At the r2SCAN-D4/SMD//B3LYP-D4 level, aqueous Ga-P scission with HF$_2$⁻ as the etching species (Ga(OH)$_2$(H$_2$O)-PH$_2$ cluster for GaP) (3 additional explicit water molecules, 1 M etchant, pathway in which the metal first binds the incoming group) (remark: this method missed its lab check; includes the metal's uptake of water; the metal may hold too few waters) shows a ΔG(separated reactants → reactant complex) at 25 °C of -20.5 kJ/mol, an activation free energy ΔG‡ from the isolated reactants to TS1 at 25 °C (H transfer with formation of the Ga-F bond) of 10.6 kJ/mol, a ΔG of the first intermediate (bond unbroken, new non-aqua ligand on the metal) vs. separated reactants at 25 °C of -32.1 kJ/mol, a ΔG‡(TS2, H transfer) measured from the separated reactants at 25 °C of 14.2 kJ/mol, a Gibbs energy of the 2nd intermediate with respect to the infinitely separated reactants at 25 °C (bond retained, new group other than water coordinated to the metal) of -14.9 kJ/mol and a Gibbs energy ΔG of the post-reactive complex relative to the reactants at infinite separation (25 °C) of -48.4 kJ/mol.
At the PBE0-D3(BJ)/SMD//B3LYP-D4 level, the aqueous cleavage of the Si-O bond of Si(OH)2-O in the ring Si(OH)2O(SiH2O)3 (a cluster model of SiO2) by F⁻ (associative pathway, 3 additional explicit waters, etchant concentration 1 mol/L) (remark: this method missed its lab check) shows a ΔG(separated reactants → reactant complex) at 25 °C of 12.5 kJ/mol, a Gibbs free energy change at 25 °C from the separated reactants to transition state 1 (Si-F bond-forming step) of 39.5 kJ/mol, a ΔG(separated reactants → intermediate adduct) at 25 °C of 32.6 kJ/mol, a G$_{rel}$(TS2) at 25 °C (Si–O bond rupture, isolated reactants = 0) of 60.8 kJ/mol and a Gibbs energy ΔG of the post-reactive complex relative to the reactants at infinite separation (25 °C) of 26.4 kJ/mol.
At the r2SCAN-D4/SMD//B3LYP-D4 level, the aqueous cleavage of the Ge-O bond of Ge(OH)3-OGe(OH)3 (a cluster model of GeO2) by HF with H3O⁺ (3 further explicit waters, etchant at 1 mol/L, its parts already together, associative path) (remark: this method missed its lab check) shows a ΔG(separated reactants → reactant complex) at 25 °C of 13.3 kJ/mol, a Gibbs free energy change at 25 °C from the separated reactants to transition state 1 (Ge-F bond-forming step) of 25.8 kJ/mol, a Gibbs free energy of the first intermediate (adduct) relative to the separated reactants at 25 °C of 6.9 kJ/mol, a ΔG of the second intermediate vs. separated reactants (adduct, 25 °C) of 3.4 kJ/mol, a Gibbs free energy change from the isolated reactants to transition state 3 (germanium–oxygen bond scission) at 25 °C of 19.8 kJ/mol and a Gibbs energy ΔG of the post-reactive complex relative to the reactants at infinite separation (25 °C) of 14.6 kJ/mol.
According to PBE0-D3(BJ)/SMD//B3LYP-D4, the aqueous cleavage of the Si-N bond of SiCl(OH)2-NHSiH3 (a cluster model of nitride with leftover Cl) by HF (associative pathway, 3 additional explicit waters, etchant concentration 1 mol/L) (remark: this method missed its lab check) has a ΔG(separated reactants → reactant complex) at 25 °C of 14.4 kJ/mol, a Gibbs free energy of the first transition state (Si-F bond formation and 2 H transfers) relative to the separated reactants at 25 °C of 44.7 kJ/mol, a Gibbs free energy of the first intermediate (adduct) relative to the separated reactants at 25 °C of 16.1 kJ/mol, a ΔG of the second intermediate vs. separated reactants (adduct, 25 °C) of -11.1 kJ/mol, a Gibbs free energy change from the isolated reactants to transition state 3 (silicon–nitrogen bond scission) at 25 °C of 6.4 kJ/mol and a Gibbs energy ΔG of the post-reactive complex relative to the reactants at infinite separation (25 °C) of -42.5 kJ/mol.